First-principles data

Q: What does mBEEF give for BiGaSn (I4mm) (+1% (100) biaxial strain)?
A: The density of electronic states g(E) within roughly 0.2 eV on either side of the Fermi level is 0.495 states/eV per atom and the avg. Fermi velocity v_F is 11.12 10⁵ m/s.

Task: estimate the MS1 result for Ti2TaNi (P4/mmm).
Answer: density of electronic states g(E) within roughly 0.2 eV on either side of the Fermi level 0.802 states/eV per atom and avg. Fermi velocity v_F 2.683 10⁵ m/s

Task: estimate the LAK result for B2 PdAl (Pm-3m) (+1.6% biaxial strain in the (001) plane).
Answer: density of electronic states g(E) within roughly 0.2 eV on either side of the Fermi level 0.313 states/eV per atom and avg. Fermi velocity v_F 10.72 10⁵ m/s

Task: estimate the optB88-vdW result for AsHgSb (P4/nmm).
Answer: density of electronic states g(E) within roughly 0.2 eV on either side of the Fermi level 0.379 states/eV per atom

Task: estimate the r²SCAN result for gamma′-AlPt3 (-2% (111) biaxial strain).
Answer: density of electronic states g(E) within roughly 0.2 eV on either side of the Fermi level 0.622 states/eV per atom, avg. Fermi velocity v_F 4.076 10⁵ m/s and mean in-plane stress σ_∥ (positive = tensile) -10.39 GPa

Q: What does GAM give for LaAu2Cd2 (I4/mmm) (on the lattice of LaAu2Zn2)?
A: The density of electronic states g(E) within roughly 0.2 eV on either side of the Fermi level is 0.641 states/eV per atom.

Q: What does rMS-RPBEl give for Pd2YZn (Pmma)?
A: The density of electronic states g(E) within roughly 0.2 eV on either side of the Fermi level is 0.491 states/eV per atom.

Task: estimate the PBEsol+SOC result for CoFeIn (P63/mmc).
Answer: density of electronic states g(E) within roughly 0.2 eV on either side of the Fermi level 0.886 states/eV per atom, largest atomic spin magnetic moment 2.622 μB and largest absolute orbital contribution to an atom's magnetic moment 0.079 μB